Simulation summary

Calculations on SnWS5 [C2] (+1.5% shear strain between [010] and [100]) with PBE (remark: doubtful: the cells may differ in a second way, such as a distortion that only some of them made, so their differences needn't come from the stated change) yield an average electron effective mass of 0.60 m_0.
With PBE, we obtain for RhCuAl2 [P4mm] a density of states within about 0.2 eV of the Fermi energy of 0.438 states/eV per atom and an avg. Fermi velocity vF of 4.831 10⁵ m/s.
With PBE+D3(BJ), we obtain for W4SSe7 [P3m1] (-1.2% biaxial strain in the (0001) plane) a lattice strain Δd/d0 of the (0001) planes of 0.466 %.
With PBEsol, we obtain for Ge7Si5 [R3] a ΔEf of 0.02 eV/atom.
With PBEsol, we obtain for CsPt2Te3 [R-3m] a ΔEf of -0.59 eV/atom.
With CHGNet 0.3.0 (machine-learned potential), we obtain for CoNiTe2 [P-3m1] (remark: without LO-TO splitting) a top zone-centre optical mode of 239 cm^-1.
Calculations on Fe9Au2Ga10 [C2/m] with PBE yield a net magnetic moment μ of 0.87 μB per atom.
Calculations on a sheet of HfNbS4 (+2.4% uniaxial strain along a shortest lattice vector, other dimensions held) with SevenNet-l3i5 (machine-learned potential) yield a total energy per atom referenced to zero strain of 4.432 meV per atom and a uniaxial membrane stress (negative in compression) of 1.625 N/m.
Calculations on a sheet of PbTiBr6 with LDA yield a mh* (harmonic average over directions) of 0.920 m_0.
Calculations on Ba2TiSnO6 [P4/mmm] (at 3 GPa) with PBE0 yield a theoretical Eg of 4.04 eV.
With MACE-MPA-0+D3(BJ) (machine-learned potential), we obtain for LaPb2NbO6 [Amm2] (-1.5% biaxial strain in the (001) plane) a mean atomic volume of 17.6 Å3/atom.
With PBE+U, we obtain for RbKVF6 [P21] a net magnetic moment μ of 0.11 μB per atom.